Calculated properties

r2SCAN gives BiPdTm [F-43m] an atomic volume of 24.1 Å3/atom.
r2SCAN predicts that LiO8ScW2 [C2/c] has an E_hull of 0.0 meV atom⁻¹, an atomisation energy per atom of 6.40 eV/atom, a mass density of 6.69 g/cm³ and a formation energy per atom including spin-orbit coupling of -2.705 eV/atom.
r2SCAN predicts that H6KRuY [F-43m] has an energy separation ΔE to the next valence band of 0.00 eV.
r2SCAN+rVV10 predicts that Fr4HgP2 [R-3m] has a Hg 5d PDOS per atom integrated over occupied states of 9.9, an occupied Hg 5d band centre relative to the VBM of -7.25 eV, a P 3p PDOS per atom integrated over occupied states of 4.6 and an occupied P 3p band centre relative to the VBM of -0.99 eV.